Computed values

crystal & symmetry & method & DOS(E$_{F}$) (with SOC) [per eV per atom] \\
\hline
La$_{3}$Mg$_{2}$Sn$_{4}$ & C2/m, monoclinic & r2SCAN meta-GGA & 0.42 \\